Calculations on MgGeSb2O8 (#12) with optB88-vdW yield a calculated band-gap energy of 0.57 eV. Calculations on YLu3O8 (#8) with AM05 (remark: doubtful: it includes the strain energy of another functional's geometry) yield a formation energy referenced to the C2/m phases of YO2 and LuO2 of 1.496 meV/atom. With DFT (PBEsol), we obtain for RhCu3 (Pmm2) a longitudinal wave speed cL in a polycrystal of 5.109 km s⁻¹, a polycrystalline transverse sound velocity of 2.284 km s⁻¹ and a θD^el of 334.6 K. Calculations on BaPbCl4 (#123) with rSCAN yield a formation energy of -2.14 eV/atom.